DFT results

According to r²SCAN+D3(BJ), C20H14N2 (P-1) (remark: doubtful: the cell isn't fully relaxed) has an electron effective mass of 2.84 m_e. According to PBEsol, HfTi7O16 (P1) (+1% uniaxial strain along [001]) has an electron effective mass of 1.75 m_e. At the r2SCAN level, FeGeHf (P6_3/mmc, no. 194) shows a calculated band gap of 0.00 eV. According to MACE-MPA-0 (machine-learned potential), Pd4Rh5 (I4/mmm, no. 139) has an elastic constant C44 of 126.1 GPa, a Poisson's ratio (Hill average) of 0.308, a longitudinal speed of sound in a polycrystal of 5.216 km/s, a transverse speed of sound in a polycrystal of 2.746 km/s and an elastic Debye temperature of 373.6 K. According to PBEsol, KTlCa2Br6 (R3) has a calculated band gap of 3.94 eV. According to PET-MAD-S 1.6 (machine-learned potential), SnGe6S2Se5 (C2/m) has a bulk modulus of 41 GPa. At the TM level, Co4NbPt (F-43m, no. 216) shows a formation energy of -0.22 eV/atom. At the HSE06 level, InGaAl2Sb4 (P222) (+2.25% shear strain between [010] and [100]) shows a density of states within about 0.2 eV of the Fermi level of 0.303 states/eV per atom. At the rVV10 level, C7H3F2N (P2_1/m, no. 11) (at a pressure of 2 GPa) shows a lowest optical phonon at the zone centre (negative if imaginary) of 42.89 cm⁻¹. According to LDA, Ge2MoSi6W3 (Pm, no. 6) (uniaxially strained by +3% along [010]) has a density of states within about 0.4 eV of the Fermi level of 0.167 states/eV per atom. According to MACE-MPA-0+D3(BJ) (machine-learned potential), Al8As7Sb (R3) has a bulk modulus of 69 GPa. According to optB88-vdW, ordered Sn0.5Ge0.5Se (P4/mmm, no. 123) has a calculated band gap of 0.00 eV. According to LDA, Ni2Cu3Ag3Al2 (Pm) has a calculated band gap of 0.00 eV. According to PBEsol, BaO3Tl (Pm-3m, no. 221) has a Poisson's ratio (Hill average) of 0.291, a longitudinal speed of sound in a polycrystal of 4.587 km/s, a transverse speed of sound in a polycrystal of 2.491 km/s and an elastic Debye temperature of 331.1 K. At the WC level, TiCrAlC (P-3m1) shows a density of states within about 0.2 eV of the Fermi level of 0.469 states/eV per atom. According to HSE06, K2NiF4-type La2NiO4 (uniaxially strained by +1.5% along [001]) (remark: not the ground state; doubtful) has a calculated band gap of 0.95 eV. Experimentally, unstrained La2NiO4 (K2NiF4 type, I4/mmm) has a band gap of 4.0 eV. According to WC, Ga2GeS5 (Cmcm, no. 63) (remark: doubtful: it includes the strain energy of another functional's geometry) has a formation energy of -0.34 eV/atom. According to rVV10, C18H4Br4N4S4 (P-1) (at 2 GPa) has a volume of 13.0 Å³/atom. According to PET-MAD-S 1.6 (machine-learned potential), AgCdSeF (P4/nmm) has an elastic constant C11 of 99.23 GPa, an elastic constant C12 of 68.48 GPa, an elastic constant C13 of 41.78 GPa, an elastic constant C33 of 93.60 GPa and an elastic constant C44 of -9.79 GPa. According to HSE06, FeSn2TaO8 (Immm) (remark: not the ground state) has a magnetic moment of 0.42 μB/atom. According to r2SCAN, Mn3W5 (P4/mmm, no. 123) has a density of states within about 0.2 eV of the Fermi level of 0.963 states/eV per atom, a spin polarisation near the Fermi level of 66.30 % and a largest spin moment on one atom of 2.447 μB. According to PBEsol, CPb4Si7 (P3m1, no. 156) has a formation energy of 0.69 eV/atom. At the HSE06 level, In2N5Sc2Y (Immm, no. 71) (remark: doubtful: it includes the strain energy of another functional's geometry) shows an energy relative to the Imm2 order of 11.92 meV/atom. According to HSE06+D3, C10F8 (P2_1/c, no. 14) has a calculated band gap of 4.08 eV.